compound, space group, method, result
K2CdO2, Pbcn, r²SCAN shifted to the HSE06 gap, refractive index at 589 nm for light polarized along a 1.83; index of refraction for b-polarized light (589 nm) 1.87; refractive index n in the crystallographic c direction at λ = 589 nm 1.96
K3Mo4O13F·3H2O, P-1, DFT-r2SCAN, energy spacing of the two uppermost valence bands 0.00 eV
CePa4N5, R-3m, DFT-r2SCAN, net magnetization 0.00 μ_B/atom
Ag5Zn3, Cmmm, DFT-r2SCAN, maximum ρλ over the transport axes 11.0 ×10⁻¹⁶ Ω m²